MACE-MPA-0 (machine-learned potential) gives MoVTaO8 (Cm) a lowest optical phonon at the zone centre (negative if imaginary) of -160.5 cm⁻¹.
PBEsol gives ordered Si0.125Ge0.875 (P-43m) ((111) biaxial strain, ε∥ = +1.6%, ε⊥ = 0) a lowest optical phonon at the zone centre (negative if imaginary) of 74.28 cm⁻¹.
GFN1-xTB (tight binding) predicts that zincblende CuCl (F-43m) (uniaxial [001] strain of +1%) has a lowest optical phonon at the zone centre (negative if imaginary) of 216.4 cm⁻¹.
PBEsol gives α-PbF2 (Pnma) (+0.5% equibiaxial strain in (010)) a lowest optical phonon at the zone centre (negative if imaginary) of 23.18 cm⁻¹, a mean electronic relative permittivity of 3.688 and a long-wavelength refractive index (mean over directions) of 1.920. In the lab, unstrained PbF2 (Pnma) shows a refractive index of 1.847 (at 589 nm, cation coordination 9, mean if anisotropic). In the lab, unstrained PbF2 (phase not stated) shows an electronic permittivity of 3.08.
r2SCAN predicts that Ga6P5As (P3m1) has a lowest optical phonon at the zone centre (negative if imaginary) of 47.82 cm⁻¹, a mean electronic relative permittivity of 9.457 and a long-wavelength refractive index (mean over directions) of 3.075.
r2SCAN predicts that MoW2Si6 (C222) has a lowest optical phonon at the zone centre (negative if imaginary) of 162.0 cm⁻¹.
MACE-MPA-0 (machine-learned potential) gives ZnO (uniaxial [1-100] strain of +1.6%) a lowest optical phonon at the zone centre (negative if imaginary) of 92.56 cm⁻¹.
PET-OMat-S (machine-learned potential) predicts that AlBNP (P3m1) has a lowest optical phonon at the zone centre (negative if imaginary) of 170.9 cm⁻¹.
MACE-MPA-0 (machine-learned potential) predicts that L12 NbRu3 (Pm-3m) (at 5 GPa) has a lowest optical phonon at the zone centre (negative if imaginary) of 78.19 cm⁻¹.
PET-OMAD-S (machine-learned potential) predicts that ordered Ga0.75Al0.25As (Pmm2) (-1% equibiaxial strain in (100)) has a lowest optical phonon at the zone centre (negative if imaginary) of 65.78 cm⁻¹.
SevenNet-l3i5 (machine-learned potential) gives GaZn3Ni3Sb (Amm2) a lowest optical phonon at the zone centre (negative if imaginary) of 41.88 cm⁻¹.
MACE-MPA-0 (machine-learned potential) gives Al3ScZn2O8 (Cm) a lowest optical phonon at the zone centre (negative if imaginary) of 101.6 cm⁻¹.
PET-OMat-S (machine-learned potential) gives W2TaN3 (R32) a lowest optical phonon at the zone centre (negative if imaginary) of 156.9 cm⁻¹.
PBE+D3 gives CuPt-ordered InGaSb2 (R3m) a lowest optical phonon at the zone centre (negative if imaginary) of 37.18 cm⁻¹.
MACE-MPA-0+D3(BJ) (machine-learned potential) predicts that Y2Sc3AlN6 (Cm) has a lowest optical phonon at the zone centre (negative if imaginary) of 126.9 cm⁻¹.
PBEsol predicts that ordered Mg0.25Zn0.75S (P3m1) ((0001) biaxial strain, ε∥ = +3%, ε⊥ = 0) has a lowest optical phonon at the zone centre (negative if imaginary) of 53.19 cm⁻¹.
SevenNet-0 (machine-learned potential) gives Bi2Mg2Yb (P-3m1) (-2.4% equibiaxial strain in (0001)) a lowest optical phonon at the zone centre (negative if imaginary) of 51.18 cm⁻¹.
PET-MAD-S 1.6 (machine-learned potential) predicts that Ta2Nb3CN4 (Cm) has a lowest optical phonon at the zone centre (negative if imaginary) of 133.8 cm⁻¹.
MACE-MPA-0 (machine-learned potential) predicts that BiNbK2O6 (Fm-3m) has a lowest optical phonon at the zone centre (negative if imaginary) of 86.14 cm⁻¹.
PET-MAD-S 1.6 (machine-learned potential) gives ordered In0.25Al0.75Sb (Amm2) (at the lattice parameters of GaAl3Sb4) a lowest optical phonon at the zone centre (negative if imaginary) of 27.19 cm⁻¹.
SevenNet-l3i5 (machine-learned potential) predicts that TiNbN2 (P-6) has a lowest optical phonon at the zone centre (negative if imaginary) of 171.2 cm⁻¹.
PBEsol predicts that Pb3SnTi2O9 (P4/mmm) has a lowest optical phonon at the zone centre (negative if imaginary) of -172.6 cm⁻¹.
PET-OMat-S (machine-learned potential) predicts that ordered Sn0.5Ge0.25Si0.25 (Pmm2) (+1% equibiaxial strain in (001)) has a lowest optical phonon at the zone centre (negative if imaginary) of 58.49 cm⁻¹.
PET-MAD-S 1.6 (machine-learned potential) gives InAgAsCl (P3m1) a lowest optical phonon at the zone centre (negative if imaginary) of 24.32 cm⁻¹.
Stillinger-Weber (force field) gives wurtzite HgTe (+2.4% equibiaxial strain in (11-20)) a lowest optical phonon at the zone centre (negative if imaginary) of 37.38 cm⁻¹.
MACE-MPA-0 (machine-learned potential) gives HgB2ZrO6 (R-3) a lowest optical phonon at the zone centre (negative if imaginary) of 86.99 cm⁻¹.
MACE-MPA-0 (machine-learned potential) gives NiCo2Fe (Pmm2) a lowest optical phonon at the zone centre (negative if imaginary) of 102.3 cm⁻¹.
PBEsol predicts that Ni3Mg2O8 (P63mc) has a lowest optical phonon at the zone centre (negative if imaginary) of 90.35 cm⁻¹.
r2SCAN predicts that a nanosheet of SnCuO2 has a lowest optical phonon at the zone centre (negative if imaginary) of 159.3 cm⁻¹.
PET-OMAD-S (machine-learned potential) predicts that ordered Ge0.5Sn0.5S0.5Se0.5 (Pmm2) has a lowest optical phonon at the zone centre (negative if imaginary) of -35.54 cm⁻¹.
PBE gives SiO2 (I41/amd) a lowest optical phonon at the zone centre (negative if imaginary) of 332.3 cm⁻¹ and a mean electronic relative permittivity of 3.265. In experiments on SiO2 (amorphous), the electronic permittivity is 2.098 (extrapolated from visible refractive index, refractive index dispersion).
MACE-MPA-0 (machine-learned potential) predicts that ordered Ga0.5Al0.5Sb (Pmc21) (sheared by +5.4% between the [100] and [010] axes) has a lowest optical phonon at the zone centre (negative if imaginary) of 44.12 cm⁻¹.